Calculated properties

According to rev-vdW-DF2, Pb₂BiTaO₆ (space group No. 25) (under an applied pressure of 6 GPa) has a lattice parameter a of 3.947 Å, a b-axis lattice constant of 7.902 Å, a cell length c of 4.959 Å, a D_calc of 9.665 g/cm3, an average nearest-neighbor distance of 2.078 Å and a shortest Bi nearest-neighbour distance of 2.184 Å.